Formula & Space group & Case & Theory & Surface formation energy [J m⁻²] \\
\hline
monoclinic LaAcCoAlO₆(111̄) surface & P2₁/m, monoclinic & nonmagnetic calculation & DFT (r2SCAN) & 1.68 \\